Calculated properties

| compound | system | theory | remark | Fermi contact term of the ⁶⁹Ga nucleus [MHz] | smallest-magnitude principal value of the ⁶⁹Ga hyperfine tensor [MHz] | intermediate-magnitude principal value of the ⁶⁹Ga hyperfine tensor [MHz] | largest-magnitude principal value of the ⁶⁹Ga hyperfine tensor [MHz] |
|---|---|---|---|---|---|---|---|
| low-density amorphous InGaZnO₄ (5.53 g/cm³) | Ga atom (neighbours O at 1.84, 1.86, 1.88 and 1.88 Å; nearest metal In at 3.06 Å; 2.42 Å from the defect) at an O vacancy holding two H (charge +1; as two H on metals; the missing O was bonded to 2 In, 1 Ga and 1 Zn; nearest metals Ga at 1.7 Å, Zn at 2.0 Å, In at 2.6 Å, In at 2.9 Å and Ga at 3.1 Å) | r2SCAN | a learned potential made the glass; the structure isn't a minimum in HSE06; this method's Ga and In couplings were 30 to 70% too small in two measured radicals; the isotropic part lacks core polarization; this form is never the stable one in HSE06 | -55.5 | -53.3 | -55.6 | -57.7 |
| glassy Ga₂O₃ | Ga atom (neighbours O at 1.88, 1.90, 1.90 and 1.99 Å; nearest metal Ga at 2.76 Å; 2.0 Å from the defect) at an O vacancy (charge +1; the missing O was bonded to 3 Ga; nearest metals Ga at 1.7 Å, Ga at 2.0 Å, Ga at 2.8 Å, Ga at 3.1 Å and Ga at 3.4 Å) | LAK on r²SCAN geometries | not checked against measurements; a learned potential made the glass; it may ionize in a larger cell; the isotropic part lacks core polarization; this form is never the stable one in HSE06 | 1120 | 1087 | 1090 | 1183 |
| amorphous gallium-zinc oxide (5:1 Ga:Zn) | Ga atom (neighbours O at 1.81, 1.83 and 1.86 Å; nearest metal Ga at 2.76 Å; 1.86 Å from the defect) at an O vacancy (charge +1; the missing O was bonded to 3 Ga; nearest metals Ga at 1.5 Å, Ga at 1.9 Å, Ga at 2.2 Å, Ga at 3.2 Å and Ga at 3.6 Å) | HSE06 on r²SCAN geometries | not checked against measurements; a learned potential made the glass; this method's Ga and In couplings were 30 to 70% too small in two measured radicals; the isotropic part lacks core polarization; this form is never the stable one in HSE06 | 947 | 887 | 892 | 1061 |